Compound	Symmetry	System	Method	Remark	Result
BaCu3O4	Pm-3n	-	r2SCAN	-	ρ_calc 6.479 g/cm3; average distance from each atom to its closest neighbor 2.129 Å; lattice parameter a 5.857 Å; mean Ba-site bond distance (CN = 8) 2.536 Å
Ga₄InAs₂Sb₃	Imm2	-	r2SCAN-L	-	computed VBM–CBM gap 0.00 eV
magnesium palladium oxide (Mg₂PdO₃)	Immm	+6.75% shear strain between [100] and [010]	PBEsol+DMFT	-	maximum long-time d-shell magnetic moment in the paramagnetic phase 1.617 μB; maximum instantaneous local moment of a d shell 1.709 μB
intermetallic Ta₃Mo₅	R32	-	MACE-MPA-0 (machine-learned potential)	-	formation energy 0.01 eV/atom
intermetallic MnAuNiAl	Pmmm	-	HSE06	not the ground state; doubtful: it relaxed to a cell whose proportions differ from the given one's by over 8%	magnetization M 1.24 Bohr magnetons per atom
intermetallic Sn₃Ga	Pm-3m	on the lattice of Cu3Ga	vdW-DF3-opt1	-	DOS near EF (about ±0.2 eV) 0.381 states/eV per atom
titanium rhodium cobalt germanide (TiRhCoGe)	R3m	-1.6% biaxial strain in the (0001) plane	PBEsol	-	cell volume per atom 12.9 Å3/atom
intermetallic CoSn	Pm-3m	-	r2SCAN-L	-	cell volume per atom 15.6 Å3/atom
gallium aluminum arsenide (Ga₃Al₅As₈)	Cm	+2.25% uniaxial strain along [001]	r2SCAN	-	computed minimum direct band gap 1.330 eV
In4SSeTe4	Cm	-	r2SCAN+rVV10	-	DOS near EF (about ±0.2 eV) 0.138 states/eV per atom
CrRh12Zn3	P4/mmm	-	PET-OMat-S (machine-learned potential)	-	cell volume per atom 13.9 Å3/atom
molybdenum indium oxide (MoInO₄)	P-3m1	-	PBEsol	-	formation energy -1.81 eV/atom
strontium chromium iron oxide (Sr₄CrFeO₆)	C2/m	-1.6% uniaxial strain along [001]	LDA	-	magnetization M 0.00 Bohr magnetons per atom
intermetallic PrMnTiSn₂	I-4m2	-	MACE-MPA-0 (machine-learned potential)	-	cell volume per atom 23.1 Å3/atom
FePb₂C₆P₆	P-3	-	rVV10	-	electron band mass 0.47 m₀
CaHgSn	P63/mmc	on the lattice of CaZnSn	PBEsol	-	DOS near EF (about ±0.2 eV) 0.277 states/eV per atom
C₂H₆Cl₅TaTe	Cmc2₁	at 1 GPa	r2SCAN+rVV10	-	computed minimum direct band gap 1.968 eV
intermetallic MnPt₄Pd₃	I4/mmm	-	r2SCAN+SOC	-	magnetization M 0.67 Bohr magnetons per atom
titanium tungsten aluminum carbide (TiW₂AlC₂)	P6₃/mmc	-1.5% biaxial strain in the (0001) plane	r2SCAN	-	cell volume per atom 11.9 Å3/atom
Hf6SiGe5	C2	-	r2SCAN	-	mean Hf-site bond distance (CN = 7) 2.792 Å
intermetallic Zr₂Mo₃Ni	R-3m	-	EAM (force field)	doubtful: it relaxed to a cell whose proportions differ from the given one's by over 8%	bulk modulus B0 190 GPa
Cr₃Te₂Se₂	C2/m	spins alternating (010) planes	OFR2	-	DOS near EF (about ±0.4 eV) 0.379 states/eV per atom; max. atomic spin moment ms 3.355 μB
lithium tungsten fluoride (Li₂WF₆)	P-31m	P-31m order with 67% unlike pairs	r2SCAN	-	computed VBM–CBM gap 0.00 eV
calcium iridium aluminum oxide (CaIrAlO₆)	P-31c	-	LDA	doubtful: it includes the strain energy of another functional's geometry	formation energy -2.21 eV/atom
K₂GeBr₆	I4/m	-	LAK	-	formation energy -1.36 eV/atom
PdAu2Sn4	R-3m	on the lattice of PdAu2In4	HSE06	-	DOS near EF (about ±0.2 eV) 0.358 states/eV per atom
indium gallium telluride (InGaTe₂)	I222	at 0.5 GPa	PET-OMat-S (machine-learned potential)	-	cell volume per atom 30.5 Å3/atom
orthorhombic MoF₆	-	+1.5% uniaxial strain along [001], other dimensions held	GW (G₀W₀@r2SCAN)	-	computed VBM–CBM gap 7.64 eV
BiSbP₂Te₆	Cm	-4.5% biaxial strain in the (100) plane	PBEsol+D3(BJ)	-	DOS near EF (about ±0.2 eV) 0.059 states/eV per atom
Fe5Ni3	I4/mmm	-	PBEsol	-	formation energy 0.08 eV/atom
CuZrP2	P4/nmm	at 3 GPa	mBEEF	-	cell volume per atom 14.6 Å3/atom
Co5AlCu	I4mm	-	PBEsol	-	magnetization M 0.95 Bohr magnetons per atom